We ran PBEsol on orthorhombic Bi$_{2}$Ca (No. 63) and found that its DOS near E$_{F}$ (about ±0.2 eV) is 0.398 states/eV per atom. We ran r²SCAN on hexagonal CaCu$_{5}$ (No. 191) ((0001) in-plane biaxial strain of +1%) and found that its DOS near E$_{F}$ (about ±0.2 eV) is 0.394 states/eV per atom and its mean biaxial stress (tension positive) is 1.181 GPa. We ran PBE+D3(BJ) on GaAsS2Se2 (P2/m) and found that its DOS near E$_{F}$ (about ±0.2 eV) is 0.526 states/eV per atom. We ran PW91 on orthorhombic CoFe$_{2}$Ni$_{3}$Pt$_{2}$ (No. 25) and found that its DOS near E$_{F}$ (about ±0.2 eV) is 0.626 states/eV per atom, its DOS spin polarization near E$_{F}$ is -42.98 % and its maximum local spin moment is 2.948 Bohr magnetons. We ran PBEsol on trigonal Ge$_{2}$Si$_{5}$Sn (No. 156) and found that its DOS near E$_{F}$ (about ±0.2 eV) is 0.127 states/eV per atom. We ran PBE on monoclinic AuIn$_{2}$Sn$_{2}$ (No. 15) (uniaxial [001] strain of +1.2%) and found that its DOS near E$_{F}$ (about ±0.2 eV) is 0.471 states/eV per atom and its longitudinal stress in uniaxial tension (+) or compression (−) is 0.377 GPa. We ran PBE on orthorhombic Ge$_{4}$NbTi (No. 22) and found that its DOS near E$_{F}$ (about ±0.2 eV) is 0.358 states/eV per atom. When orthorhombic Ag$_{3}$Au$_{3}$Sn$_{2}$ (No. 25) is calculated with LDA, the DOS near E$_{F}$ (about ±0.2 eV) is 0.272 states/eV per atom. When tetragonal CNTaZr (No. 123) (uniaxial [001] strain of -0.8%) is calculated with r²SCAN, the DOS near E$_{F}$ (about ±0.2 eV) is 0.315 states/eV per atom, the mean Fermi velocity ⟨v$_{F}$⟩ is 9.151 10⁵ m/s, the E$_{strain}$ is 1.495 meV atom⁻¹ and the longitudinal stress in uniaxial tension (+) or compression (−) is -4.415 GPa. When tetragonal niobium monohydride (No. 139) ((001) in-plane biaxial strain of -1.5%) is calculated with LDA, the DOS near E$_{F}$ (about ±0.2 eV) is 0.562 states/eV per atom and the mean Fermi velocity ⟨v$_{F}$⟩ is 4.639 10⁵ m/s. We ran PBEsol on tetragonal Al$_{3}$NiRu$_{4}$Ti$_{2}$ (No. 99) (remark: doubtful: the k-mesh, or the interpolation on it, may be too coarse) and found that its DOS near E$_{F}$ (about ±0.2 eV) is 0.477 states/eV per atom. We ran r²SCAN on tetragonal CuNiTi (No. 107) (uniaxial [110] strain of +2%) and found that its DOS near E$_{F}$ (about ±0.2 eV) is 0.405 states/eV per atom and its mean Fermi velocity ⟨v$_{F}$⟩ is 3.998 10⁵ m/s. We ran PBEsol on orthorhombic calcium iridate (No. 63) ((001) in-plane biaxial strain of +1.6%) and found that its DOS near E$_{F}$ (about ±0.2 eV) is 0.566 states/eV per atom, its DOS spin polarization near E$_{F}$ is -10.04 %, its maximum local spin moment is 0.230 Bohr magnetons, its E$_{strain}$ is 6.043 meV atom⁻¹ and its mean biaxial stress (tension positive) is 5.519 GPa. We ran optB88-vdW on Li3In2 (R-3m) and found that its DOS near E$_{F}$ (about ±0.2 eV) is 0.221 states/eV per atom. When orthorhombic AuNi$_{3}$ (No. 65) (using the Ni$_{3}$Cu cell parameters) is calculated with LDA, the DOS near E$_{F}$ (about ±0.2 eV) is 1.331 states/eV per atom, the mean Fermi velocity ⟨v$_{F}$⟩ is 2.786 10⁵ m/s, the DOS spin polarization near E$_{F}$ is -35.98 % and the maximum local spin moment is 0.396 Bohr magnetons. When T′-La2PdO4 (I4/mmm) is calculated with optB86b-vdW (remark: doubtful), the DOS near E$_{F}$ (about ±0.2 eV) is 0.331 states/eV per atom.